We ran PBEsol+D3(BJ) on cubic NaAgS in F-43m and found that its lowest optical phonon at the zone centre (negative if imaginary) is 142.2 cm⁻¹.